1. LaAu$_{3}$As$_{2}$ (space group P$\bar{1}$, No. 2), (100)-oriented surface, film 8.4 angstroms in thickness: DFT (r2SCAN) electronic DOS in a window of about ±0.2 eV centered on the Fermi energy 0.190 states/eV per atom
2. TaNi$_{5}$ (space group P2/m, No. 10): AM05 electronic DOS in a window of about ±0.4 eV centered on the Fermi energy 0.896 states/eV per atom
3. La$_{4}$N$_{2}$SSe$_{2}$ (space group C2/m, No. 12): DFT (r2SCAN) formation energy per atom -2.18 eV atom⁻¹
4. Mg3Pd2Ag3 (space group P-62m): hybrid DFT (HSE06) (remark: doubtful: it includes the strain energy of another functional's geometry) formation energy per atom -0.44 eV atom⁻¹
5. La$_{5}$AlSe$_{8}$ (space group I$\bar{4}$, No. 82), neutral V$_{\mathrm{La}}$ (site 1 of 2), supercell size: 28 atoms: hybrid DFT (HSE06) calculated largest spacing between adjacent energy levels near the Fermi level 1.337 eV, calculated electronic gap between occupied and empty levels 0.000 eV
6. Ti5Ta5Si6 (space group Amm2): DFT (r2SCAN) unit cell dimension a 5.064 angstrom, lattice parameter b 13.17 angstrom, c lattice constant 7.366 angstrom
7. Ta$_{9}$Co$_{2}$S$_{6}$ (space group P$\bar{6}$2m, No. 189), Ni$_{\mathrm{Co}}$, on 1 of 4 sublattice sites: hybrid DFT (HSE06) electronic DOS in a window of about ±0.4 eV centered on the Fermi energy 0.347 states/eV per atom
8. Ag$_{2}$SiS$_{3}$ (space group P2$_{1}$/c, No. 14), Se$_{\mathrm{S}}$ (site 3 of 3), on 1 of 12 sublattice sites: DFT (r2SCAN) ΔE$_{sub}$ 0.30 eV
9. AuCu$_{2}$SiS$_{4}$ (space group I$\bar{4}$2m, No. 121): DFT (PBEsol) lowest Γ-point phonon frequency excluding acoustic modes (imaginary reported as negative) 45.15 cm-1
10. Ni$_{3}$AuIn$_{2}$ (space group P$\bar{6}$m2, No. 187), neutral V$_{\mathrm{In}}$ (9-fold site), supercell size: 36 atoms: DFT-LDA electronic DOS in a window of about ±0.4 eV centered on the Fermi energy 0.931 states/eV per atom
11. CdZn$_{4}$Se$_{2}$Te$_{3}$ (space group Cm, No. 8), (010)-oriented surface, film 8.5 angstroms in thickness: hybrid DFT (HSE06) valence band maximum below the vacuum level 5.97 eV
12. TiMo$_{3}$Ge$_{7}$Si (space group Pm, No. 6), neutral Ti$_{\mathrm{Mo}}$ (site 3 of 3), pure-element reservoirs, 24-atom supercell: DFT (r2SCAN) formation energy E$_{f}$ -0.24 eV
13. Sc$_{2}$ZnAl$_{2}$ (space group P4/mbm, No. 127), (100)-oriented surface, film 6.5 angstroms in thickness: SG4 calculated energy band gap 0.00 eV
14. K$_{2}$AuI$_{2}$Br$_{3}$ (space group P1, No. 1): r2SCAN+rVV10 (remark: doubtful: it includes the strain energy of another functional's geometry) E$_{mix}$ (ref. K$_{2}$AuI$_{5}$ and K$_{2}$AuBr$_{5}$, both C2/m) 1.241 meV atom⁻¹
15. CaAgCu$_{4}$ (space group F$\bar{4}$3m, No. 216), neutral V$_{\mathrm{Cu}}$, supercell size: 24 atoms: hybrid DFT (HSE06) electronic DOS in a window of about ±0.4 eV centered on the Fermi energy 0.298 states/eV per atom
16. Ba$_{4}$CaAl$_{5}$Sn (space group P$\bar{6}$m2, No. 187), neutral Ba$_{\mathrm{i}}$, pure-element reservoirs, 33-atom supercell: DFT (r2SCAN) formation energy E$_{f}$ 2.30 eV
17. Cl6GeRbSc (space group P312, #149): DFT (r2SCAN) unit cell dimension a 6.737 angstrom, c lattice constant 7.188 angstrom
18. PdAuSnSb, thin film exposing the (11$\bar{2}$0) face, roughly 8 Å in thickness, outermost Sn sites occupied by Pb: DFT (PBEsol) E$_{vac}$ − E$_{F}$ 4.43 eV
19. Sn$_{2}$NiF$_{6}$ (space group P$\bar{3}$, No. 147): r2SCAN+rVV10 direction-averaged hole mass m$_{h}$ (harmonic mean) 3.374 m_0, maximum atom-resolved spin moment 1.759 Bohr magnetons
20. MnFe$_{3}$Co (space group Cmmm, No. 65), (100)-oriented surface, film 7.9 angstroms in thickness: HISS (remark: doubtful: the cells may be in different spin or electronic states, so their differences needn't come from the stated change) E$_{vac}$ − E$_{F}$ 4.41 eV
21. BaMgAsF (space group P4/nmm, No. 129), (100)-oriented surface, film 10.9 angstroms in thickness: hybrid DFT (HSE06) valence band maximum below the vacuum level 4.09 eV
22. In$_{2}$TiO$_{3}$ (space group Pnma, No. 62), (100)-oriented surface, film 6.0 angstroms in thickness: vdW-DF-cx electron affinity (EA) 2.54 eV
23. Ta$_{6}$CrRu (space group I4/mmm, No. 139), (100)-oriented surface, film 11.2 angstroms in thickness: DFT (r2SCAN) electronic DOS in a window of about ±0.2 eV centered on the Fermi energy 0.891 states/eV per atom
24. NiAu$_{2}$Sb$_{6}$ (space group P$\bar{3}$1m, No. 162): PBEsol+DMFT maximum long-time d-shell magnetic moment in the paramagnetic phase 0.046 Bohr magnetons, max. d-shell μ$_{inst}$ 0.968 Bohr magnetons